DFT results

| Compound | Space group | System | Method | Remark | Result | observed |
|---|---|---|---|---|---|---|
| wurtzite CdO (10-10) surface | P6<sub>3</sub>mc | 12.6 Å thick film | DFT (r2SCAN) | - | calculated smallest direct gap 0.492 eV | bulk CdO (Fm-3m): smallest direct gap = 2.35 eV (295 K) |
| HfTiCu | P4/mmm | Ta replacing Hf, 1/8 substitution | DFT (r2SCAN) | - | lattice constant a 3.057 Å; lattice constant c 10.74 Å; mean distance from the doped site to its 12 nearest neighbours 2.886 Å; change in volume per atom -0.916 % | - |
| TiNb<sub>3</sub>Ga<sub>2</sub> (100) surface | Cmmm | 10.7 Å thick film | DFT (PBEsol) | - | mean distance to the nearest neighbour 2.711 Å; distance between the film's outermost nuclei 9.027 Å; shortest distance between two atoms 2.619 Å | - |
| ZrCu<sub>3</sub> | P6<sub>3</sub>/mmc | - | WC | doubtful: it includes the strain energy of another functional's geometry | formation energy -0.1 eV per atom | - |